Calculated properties

When a WSe₂/MoSe₂/WSe₂ trilayer with AbA BcB AbA stacking (bottom to top) (sites labeled bottom to top, uppercase for anions and lowercase for cations, strained to the same lattice parameter) is calculated with HSE06-D3(BJ) on r2SCAN+rVV10 geometries (remark: not checked against measurements), the dipole potential step (upper vacuum relative to lower vacuum) is 0.0 mV and the vertical electric polarisation P_2D (upwards taken as positive) is 0.000 pC/m.
We ran r2SCAN-D4//ωB97X-D3(BJ) on the gas-phase EI fragmentation H₂S₂ + e⁻ → [SH]⁺ + SH + 2e⁻ (parent molecule: disulfane) (remark: not checked against measurements) and found that its thermochemical threshold at 0 K is 13.00 eV.
When the reaction Mo(NtBu)2(NMe2)2 → Mo(NtBu)2(NMe2)* + NMe2* (Mo(NtBu)2(NMe2)2 = bis(tert-butylimido)bis(dimethylamido)molybdenum) at a full inhibitor layer of ethanol (bound by EtOH → C2H5O* + ½ H2; 5.9 per nm²), less one molecule per cell, on clean Mo(110) (in-plane cell area 1.54 nm², pressure of the gas 10 Pa) is calculated with transition-state theory on r2SCAN+rVV10 (remark: not checked against measurements; a lower path may exist; a product has no bond to the surface, and might desorb; from a constrained structure, not a true saddle; the inhibitors move aside, over an unknown barrier; the reference layer relaxed to a lower form; with estimated vibrations), the log10 k_r (reverse reaction, k_r in s⁻¹) at 250 °C is -1.1.
When CHC adsorbed on Co/Si-terminated CoSi(100) precovered with 13.7 Si per nm² (1.17 nm² cell) is calculated with optB88-vdW//rev-vdW-DF2 (remark: the same calculation in rev-vdW-DF2 missed its lab check on clean surfaces), the E_f (vs. CH₄(g), H₂(g)) is 3.02 eV and the change in adsorption energy relative to the clean surface (positive = weaker binding) is -0.20 eV.
We ran HSE06 ΔSCF on r2SCAN+rVV10 geometries on a C atom (bonded to O and 2 C; one of 2 alike) of intact adsorbed acetylacetone (enol) on bare InP (110) substrate (at a coverage of 0.68/nm²) (remark: not checked against measurements; less sure, as electrons probably drifted into a level that the hole pulls down) and found that its C 1s photoelectron peak shift on the binding-energy scale, measured from C bonded to O and 2 C in Hacac vapour with heavy neighbours 1.25, 1.43 and 1.50 Å away is -0.85 eV.
We ran r2SCAN+rVV10 on the band of the Si-H stretch of SiH bonded to two Ge and Si (one mode per cell) at the reacting site after the step SiH4(g) → SiH3* + H* (at the two atoms of one dimer (bare Si and bare Si)) on clean Si0.25Ge0.75(001)-2×1 (2.5 nm² surface cell) (remark: the product may have lower forms) and found that its wave number (harmonic) is 2152 cm^-1, its anharmonic frequency (Morse estimate) is 2071 cm^-1 and its harmonic band position after H → D exchange is 1548 cm^-1.
We ran r2SCAN+rVV10 on EtCOOH adsorbed on Ir(111), with a quarter layer of O in fcc hollows (2×2) (coverage 0.98 per nm², reacted: split into C3H5O (on Ir and O) and OH (on Ir), 1 C-O bond opened) (remark: not checked against measurements; other products may be lower) and found that its reactive chemisorption energy, gas-phase reference (negative = exothermic) is -1.53 eV.
We ran HSE06 on r2SCAN geometries on Zn_Ga at the As core of the 90° Shockley partial dislocation in GaAs (gallium monoarsenide) (space group F-43m) (Burgers vector 1/6⟨112⟩, line along ⟨110⟩, glide plane (111), core structure: glide set, with the double-period reconstruction, one defect per 16.0 Å of line) (remark: the same calculation in r2SCAN missed its lab check in Si; includes the potential of a charged line, which depends on the cell) and found that its defect–dislocation binding energy at E_F = E_V + 0.25 eV, positive for attraction is 0.59 eV and its defect–dislocation binding energy at E_F = E_V + 1.11 eV, positive for attraction is 0.59 eV.
When wurtzite-structure Al₀.₈₃Sc₀.₁₇N with 8.33% of its cation sites occupied by Gd (fully relaxed Al₃₆Sc₈Gd₄N₄₈ supercell, one special quasi-random structure) is calculated with DFT-PBEsol (remark: not checked against measurements), the unit-cell parameter a is 3.253 angstrom and the unit-cell edge c is 5.041 angstrom.
When thermal ALD of Al3Ti on Al-terminated Al3Ti(110) from Ti(N(CH3)2)2Cl2, then AlH3(N(CH3)3) (doses: 10 Pa for 2 s then 100 Pa for 10 s, with 5 s purges) is calculated with a mean-field microkinetic model on rev-vdW-DF2 (worse than guessing on published processes) (remark: this model missed its lab check; growth from the precursor alone may be false; the model has no sink for the precursor's carbon, so any that stays limits growth; some by-products' volatility is assumed; saturation is unsure, as dense layers rebuild the surface; no growth of Al3Ti, with solid AlN favoured; that may be false, as this functional puts deposition too far uphill; the co-reactant alone keeps depositing its own metal; a gap in growth may be false, as a full layer can jam in the model), the net GPC (Al, 200 °C) is 0.00 atoms/nm² and the net GPC (Ti, 200 °C) is 0.00 atoms/nm².
We ran DFT-r2SCAN on an O atom (bonded to 1 Ga and 3 Zn; 3.69 Å from the defect) at interstitial H (charge -1; as a hydroxyl; nearest metals Ga at 2.3 Å, Zn at 2.4 Å, Zn at 2.7 Å, Zn at 2.8 Å and In at 3.0 Å) in amorphous In-Ga-Zn oxide (In:Ga:Zn = 1:3:6) (remark: such values missed their lab check; a learned potential made the glass; metals trap two of the electrons, and in HSE06 such forms are almost never as stable as charge +1) and found that its electric quadrupole coupling constant C_Q of the O-17 nucleus is -1.49 MHz and its quadrupole asymmetry parameter η is 0.52.
When a C atom (in C2H5Ga; bonded to 3 H and C) of reacted GaEt3 (split into C2H5Ga (on Rh) and 2 × C2H5 (on Rh)) on clean Rh(111) (at a coverage of 1.01/nm²) is calculated with r2SCAN ΔSCF on r2SCAN+rVV10 geometries (remark: not checked against measurements; other products may be lower; the hole is probably overscreened in this small cell; a charge-transfer final state, so the main line may lie higher), the C 1s binding energy shift relative to C bonded to 3 H and C in gas-phase triethylgallium, after adding the work function of the adsorbate-free surface is -0.36 eV and the final-state (screening) part of the C 1s shift (relative to C bonded to 3 H and C in gaseous GaEt3, after adding the adsorbate-free surface's work function) is -1.66 eV.
We ran DFT-r2SCAN on substitutional Ga on the Si site at the 90° Shockley partial dislocation in Si (elemental silicon) (space group Fd-3m) (Burgers vector 1/6⟨112⟩, line along ⟨110⟩, glide plane (111), core structure: glide set, with the double-period reconstruction, one defect per 15.4 Å of line) and found that its nearest-neighbor distance of Ga at the dislocation core, charge state -1 is 2.4 angstrom, its Loewdin partial charge of the gallium atom at the dislocation core, for overall defect charge -1 is -0.24 e, its distance of the lowest-energy site from the dislocation core centre, charge state -1 is 4.2 angstrom and its excess Voronoi volume of its most stable site in the clean dislocation core, for charge state -1 is 6.6 %.
We ran transition-state theory on HSE06-D3(BJ)//r2SCAN+rVV10 on the reaction O-H* + Ru(EtCp)(NC4H4) → O-Ru(EtCp)* + pyrrole (Ru(EtCp)(NC4H4) = (ethylcyclopentadienyl)(pyrrolyl)ruthenium) at a full inhibitor layer of bis(dimethylamino)dimethylsilane (bound by SiMe2(NMe2)2 + H* → SiC4H12N* + C2H7N; 2.1 per nm²), less one molecule per cell, on amorphous SiO₂ surface with an OH density of 4.1 nm⁻² (in-plane cell area 1.45 nm², pressure of the gas 10 Pa) (remark: not checked against measurements; one patch of a glass that a learned potential made; the reference layer relaxed to a lower form; the slab has a lower form; with estimated vibrations) and found that its E_A (Arrhenius) for volatile product desorption at 250 °C is 0.94 eV and its log10 k in s⁻¹ for the product desorption step at 250 °C is 8.7.
When HfCp(NMe2)3 adsorbed on bare Si0.5Ge0.5(100), with buckled dimers (p(2×2)) (molecularly adsorbed at 0.82 per nm²) is calculated with rev-vdW-DF2//r2SCAN+rVV10 (remark: the same calculation in r2SCAN+rVV10 missed its lab check; partly dissociated, with a bond stretched by over 18%; one random arrangement of the alloy; at best metastable, as a reacted form is lower in r2SCAN+rVV10), the adsorption energy, negative when adsorption is favourable is -1.82 eV.
When polar orthorhombic (Pca2_1) ZrO₂, V on 12.5% of cation sites, compensating cation vacancies on 3.12% of cation sites (zero external stress, single Zr₂₇V₄O₆₄ SQS cell, concerted ferroelectric switching via tetragonal geometry) is calculated with DFT-PBEsol (remark: not checked against measurements; the tetragonal structure is distorted), the ferroelectric switching barrier is 73.0 meV per formula unit, the energy of the switched state referenced to the as-built state, dopants staying on the same sites is 44.7 meV per formula unit and the spontaneous polarization P_s (half the switched charge along c) is 40.0 μC cm⁻².
We ran DFT-r2SCAN on a Zn atom (bonded to 4 O at 1.97 to 2.01 Å) in amorphous In-Zn-O with In:Zn = 1:5 (pristine structure from quench run 2) (remark: such values missed their lab check; a learned potential made the glass) and found that its ⁶⁷Zn NMR quadrupolar coupling parameter C_Q is -16.9 MHz and its quadrupole asymmetry parameter η is 0.81.
We ran RPBE//r2SCAN+rVV10 on the reaction NH2(surface) + HBr(g) → Br(surface) + NH3(g) on β-Si3N4(0001) with 6.0 NH2 and 6.0 NH per nm², after replacing 2.0 NH2 per nm² by Br (1.50 nm² cell) (remark: not checked against measurements) and found that its mean energy of reaction for building up this coverage from zero is -0.42 eV and its mean differential reaction energy over the coverage step from 0.7 per nm² to this coverage is -0.42 eV.
When the first transition state in the aqueous cleavage of the Si-Cl bond of Si(OSiH3)2(OH)-Cl (a cluster model of SiO2 with leftover Cl) by HF (3 further explicit waters, etchant at 1 mol/L, associative path; at this point: Si-F forms and 2 H transfers) is calculated with ωB97M-V/SMD//B3LYP-D4, the Wiberg bond index of the Si–Cl bond to the leaving group is 0.73, the IAO charge on the central Si atom is 1.77 e, the net atomic charge of the leaving Cl from IAO population analysis is -0.44 e and the forming-bond Si–F Wiberg index is 0.19.
When Ru on Ti's site in Ti2CN (space group I41/amd) (an ordered alloy) is calculated with DFT-r2SCAN (remark: not checked against measurements), the solution energy of Ru relative to bulk Ru and bulk Ti is 4.15 eV.
We ran r2SCAN+rVV10 on the reaction C2H3O2* + H2O → AcOH + OH* at a full inhibitor layer of acetic acid (bound by AcOH + OH* → C2H3O2* + H2O; 3.4 per nm²) on a-WO₃ with 4.1 OH/nm² (W native oxide model) (surface cell area 1.46 nm²) (remark: this method missed its lab check on layers' densities and losses; one patch of a glass that a learned potential made; other bonds change too) and found that its ΔE_rxn (separated reactants → adsorbed products) is -1.02 eV, its reaction energy from the separated reactants to the separated products is -0.46 eV and its by-product desorption energy is 0.56 eV.
We ran DFT-HSE06 on the F_O defect in a-In-Ga-Zn-O with a cation ratio of In:Ga:Zn = 3:2:1 (O site, first shell in the undefected cell: 2 Ga at 1.85, 1.97 Å + 2 In at 2.25, 2.63 Å) (remark: a learned potential made the glass; not checked against measurements; one site in one model) and found that its trap depth E_c − E_t (1-/1+) is -0.62 eV.
When the elementary step Si₃H₈* → SiH₃SiH₂* + SiH₃* over silicon-terminated ZrSi₂(021) indexed with c < a < b is calculated with harmonic transition-state theory on rev-vdW-DF2 (remark: this method missed its lab check on barriers; a pose with a barely broken bond is lower; the saddle is mainly another motion than the bond's breaking), the decadic logarithm of the forward rate coefficient in s⁻¹ at 200 °C is 11.3, the decadic logarithm of the forward rate coefficient in s⁻¹ at 300 °C is 11.4 and the decadic logarithm of the forward rate coefficient in s⁻¹ at 400 °C is 11.5.
When B at the Rh(111)/TaN(0001) coincidence interface with N-terminated WC-type TaN (solute replacing Rh, d = 1.9 Å from the interface plane, solute density 1/1.00 nm⁻², coincidence cell 16:13, twist 13.9°, ε(TaN) = 1.5%, 1.5%) is calculated with DFT-r2SCAN (remark: not checked against measurements; an idealized interface, with no sites tried inside the TaN; the solute relaxes over 1 Å off that site), the segregation energy from interstitial solution in bulk rhodium (negative when the solute is bound) is -0.24 eV.
When wurtzite GaN in which Mg replaces 18.8% of the cations and 6.25% of the N sites are left vacant for charge compensation (fully relaxed Ga₃₉Mg₉N₄₅ supercell, one special quasi-random structure) is calculated with DFT-r2SCAN (remark: the same calculation in HSE06 missed its lab check), the calculated band-gap energy (counting any defect levels) is 0.94 eV.
We ran transition-state theory on rev-vdW-DF2//r2SCAN+rVV10 on the reaction SiH2I2 → SiH2I* + I* at a full inhibitor layer of aniline (bound by aniline → C6H6N* + ½ H2; 4.5 per nm²) on bare TiN(100) (1.78 nm² cell, gas at 10 Pa) (remark: not checked against measurements; from a constrained structure, not a true saddle; the product can fall back, so it assumes a further step that takes 1 s; the top may be a constrained point on the way into the layer; with estimated vibrations) and found that its common logarithm of the net per-site reaction rate in s⁻¹ at 250 °C, competition from other reactions ignored is -18.4, its common logarithm of the net per-site reaction rate in s⁻¹ at 400 °C, competition from other reactions ignored is -17.2 and its common logarithm of the net per-site reaction rate in s⁻¹ at 550 °C, competition from other reactions ignored is -16.4.
We ran scalar-relativistic r2SCAN on an isolated neutral W–Re atom pair (lowest of the calculated electronic states) and found that its splitting between the two lowest-energy electron configurations found (R = 1 Å) is 0.32 eV, its splitting between the two lowest-energy electron configurations found (R = 1.1 Å) is 0.22 eV, its splitting between the two lowest-energy electron configurations found (R = 1.2 Å) is 0.04 eV, its splitting between the two lowest-energy electron configurations found (R = 1.3 Å) is 0.37 eV, its splitting between the two lowest-energy electron configurations found (R = 1.4 Å) is 0.67 eV and its splitting between the two lowest-energy electron configurations found (R = 1.5 Å) is 0.97 eV.
When an N atom (bonded to 5 Ta at 2.17 to 2.38 Å; in the electrode's outer plane) in a stack of monoclinic HfO2(001) between TaN(001) electrodes is calculated with r2SCAN ΔSCF (remark: atoms' shifts narrowly missed their lab check; one small model of the interface; the stack has a lower, rebuilt form), the E_B(N 1s) relative to E_F, calibrated to one measured peak is 397.36 eV and the N 1s core-level shift relative to the mean binding energy inside the electrode is -0.34 eV.
When a free-standing (001) slab of antipolar orthorhombic (Pbca) HfO₂ with 6 cation layers (orientation given for a 10.0 × 5.2 × 5.0 Å bulk cell, each surface carrying 2 adsorbed H₂O per 52 Å²) is calculated with r2SCAN+rVV10 (remark: not checked against measurements; sensitive to the arrangement of H), the average bond length of 3-fold coordinated O at the surface with the higher vacuum level is 2.08 angstrom, the average partial charge (Bader) of O with cation coordination number 3 at the higher-vacuum-level termination is -1.28 e, the average bond length of 4-fold coordinated O at the surface with the higher vacuum level is 2.20 angstrom, the average partial charge (Bader) of O with cation coordination number 4 at the higher-vacuum-level termination is -1.35 e, the average bond length of 1-fold cation-coordinated OH at the termination with the higher vacuum level is 1.96 angstrom and the average net Bader charge of OH with 1 cation neighbor at the higher-vacuum-level surface is -0.65 e.
We ran HSE06 on r2SCAN+rVV10 geometries on Pca2₁ HfO₂ with Si on 12.5% of cation sites, the dopants filling neighbouring cation planes one after another along a (zero stress, Hf₂₈Si₄O₆₄ supercell, homogeneous switching with the polar and spacer layers exchanging roles) (remark: not checked against measurements; may be too low, as this method's own top may lie elsewhere) and found that its ferroelectric switching barrier is 29.3 meV per formula unit.
When Pt impurity at the (10-12) symmetric tilt boundary with [1-210] tilt axis in hexagonal close-packed Ru (solute on the Ru site 1.3 Å away from the interface plane, boundary area of 0.69 nm² per solute atom) is calculated with DFT-r2SCAN (remark: this method missed its lab check), the impurity segregation energy with respect to the substitutional position in bulk Ru (negative = attractive) is -0.04 eV.
When an isolated neutral Na–Ar atom pair (state: lowest found, energy reference: free atoms) is calculated with scalar-relativistic PBE0 (remark: not checked against measurements), the interatomic potential at 0.125 Å is 10070.4 eV, the interatomic potential at 0.15 Å is 7397.2 eV, the interatomic potential at 0.2 Å is 4317.7 eV, the interatomic potential at 0.25 Å is 2712.7 eV, the interatomic potential at 0.3 Å is 1818.4 eV and the interatomic potential at 0.35 Å is 1291.2 eV.